Formula, Symmetry, Method, Remark, Excess enthalpy over a mechanical mixture of Imm2 ScInAlN₃ and Imm2 ScGaAlN₃ [meV atom⁻¹]
Sc₂InGaAl₂N₆, "C2, monoclinic", PBEsol, doubtful: it includes the strain energy of another functional's geometry, 8.238